{"formula": "Ta-Nb-Mo compound TaNb₄Mo₅", "sg": "P4/mmm, #123", "xc": "HSE06", "remark": "doubtful", "D(E) averaged from about 0.2 eV below to about 0.2 eV above E_F [states/eV per atom]": 0.535}
{"formula": "V-Ru-Pd compound VRuPd₂", "sg": "P4/mmm, #123", "xc": "r²SCAN+SOC", "D(E) averaged from about 0.2 eV below to about 0.2 eV above E_F [states/eV per atom]": 0.815}
{"formula": "Fe-Co compound Fe₅Co₂", "sg": "C2/m, #12", "case": "+3% [010] uniaxial strain", "xc": "mBEEF", "D(E) averaged from about 0.2 eV below to about 0.2 eV above E_F [states/eV per atom]": 0.398, "spin polarization near E_F [%]": -30.50, "largest on-site spin moment [μB]": 2.711}
{"formula": "Ba-Pt compound Ba₄Pt", "sg": "Pm3̄m, #221", "xc": "HISS", "D(E) averaged from about 0.2 eV below to about 0.2 eV above E_F [states/eV per atom]": 0.747}
{"formula": "Ni2AgCu2In", "sg": "P-6m2", "xc": "PBEsol+SOC", "D(E) averaged from about 0.2 eV below to about 0.2 eV above E_F [states/eV per atom]": 0.530}
{"formula": "Ba2GaSn2", "sg": "Cmc21", "xc": "r2SCAN", "D(E) averaged from about 0.2 eV below to about 0.2 eV above E_F [states/eV per atom]": 0.682}
{"formula": "L1₂-ordered AgPt₃", "xc": "LDA", "remark": "doubtful", "D(E) averaged from about 0.2 eV below to about 0.2 eV above E_F [states/eV per atom]": 0.949}
{"formula": "barium germanide (BaGe₂)", "sg": "P6/mmm, #191", "xc": "HSE06", "D(E) averaged from about 0.2 eV below to about 0.2 eV above E_F [states/eV per atom]": 0.472, "elastic stiffness constant C11 [GPa]": 41.30, "elastic stiffness constant C12 [GPa]": 65.85, "elastic stiffness constant C13 [GPa]": 20.24, "elastic stiffness constant C33 [GPa]": 70.65, "elastic stiffness constant C44 [GPa]": 32.07}
{"formula": "lanthanum nickel oxide (LaNiO₂)", "sg": "P4/mmm, #123", "case": "+0.8% [001] uniaxial strain", "xc": "HSE06", "D(E) averaged from about 0.2 eV below to about 0.2 eV above E_F [states/eV per atom]": 0.064, "spin polarization near E_F [%]": 72.03, "largest on-site spin moment [μB]": 1.023, "energy relative to the unstrained structure [meV/atom]": 0.663, "uniaxial stress (tension positive) [GPa]": 1.934}
{"formula": "samarium silver germanide (SmAg₂Ge₂)", "sg": "I4/mmm, #139", "case": "biaxially strained by -1% in the (001) plane", "xc": "mTASK", "D(E) averaged from about 0.2 eV below to about 0.2 eV above E_F [states/eV per atom]": 1.250, "spin polarization near E_F [%]": 80.87, "largest on-site spin moment [μB]": 5.463}
{"formula": "Ti-Rh-Ga compound TiRh₂Ga", "sg": "Fm3̄m, #225", "xc": "PBEsol", "D(E) averaged from about 0.2 eV below to about 0.2 eV above E_F [states/eV per atom]": 0.845, "average band velocity magnitude at E_F [10⁵ m/s]": 2.430}
{"formula": "manganese platinum sulfide (MnPtS₂)", "sg": "R3̄m, #166", "xc": "MVS", "D(E) averaged from about 0.2 eV below to about 0.2 eV above E_F [states/eV per atom]": 0.506, "average band velocity magnitude at E_F [10⁵ m/s]": 4.815, "spin polarization near E_F [%]": 6.62, "largest on-site spin moment [μB]": 2.914}
{"formula": "vanadium telluride (VTe₂)", "sg": "P6₃mc, #186", "xc": "MS-PBEl", "D(E) averaged from about 0.2 eV below to about 0.2 eV above E_F [states/eV per atom]": 0.589, "spin polarization near E_F [%]": 70.16, "largest on-site spin moment [μB]": 1.562}
{"formula": "Ru-Ni-Al compound Ru₃Ni₂Al₅", "sg": "P2/m, #10", "case": "biaxially strained by -0.75% in the (001) plane", "xc": "AM05", "D(E) averaged from about 0.2 eV below to about 0.2 eV above E_F [states/eV per atom]": 0.247}
{"formula": "Ba-Zn-Ga compound BaZnGa₂", "sg": "Cmcm, #63", "xc": "HSE12s", "D(E) averaged from about 0.2 eV below to about 0.2 eV above E_F [states/eV per atom]": 0.261}
{"formula": "indium zirconium carbide (In₂ZrC)", "sg": "P6₃/mmc, #194", "xc": "r²SCAN+SOC", "D(E) averaged from about 0.2 eV below to about 0.2 eV above E_F [states/eV per atom]": 0.833}